First-principles data

Compound & Space group & System & Method & Remark & Result \\
\hline
PtCoSi2 & Pmc21 & - & GGA-PBE & - & average volume per atom 13.5 Å³ per atom \\
Pd$_{2}$GeSi & Pmc2$_{1}$ & - & GGA-PBEsol & - & formation enthalpy -0.55 eV/atom \\
NbW$_{3}$Si$_{8}$ & Cmmm & - & DFT-LDA & doubtful: it includes the strain energy of another functional's geometry & formation enthalpy -0.47 eV/atom \\
GeSiO4 & Fmmm & at 4 GPa & r²SCAN & - & longest O bond length in the first coordination shell 1.707 angstrom; change in cell volume -3.152 % \\
VWC & P3m1 & - & GGA-PBE & - & density of electronic states g(E) within roughly 0.2 eV on either side of the Fermi level 0.475 states/eV per atom; mean Fermi speed 4.862 10⁵ m/s \\
NaZn$_{2}$Mg$_{2}$ & I4/mmm & - & PET-OMat-S (machine-learned potential) & doubtful: it relaxed to a cell whose proportions differ from the given one's by over 8% & formation enthalpy 0.11 eV/atom \\
SnPtS$_{4}$ & P2/m & -2% biaxial strain in the (001) plane & PBE+D3(BJ) & - & average volume per atom 19.4 Å³ per atom \\
Pt$_{2}$GeSi$_{2}$ & I4/mmm & - & optB86b-vdW & - & density of electronic states g(E) within roughly 0.2 eV on either side of the Fermi level 0.257 states/eV per atom \\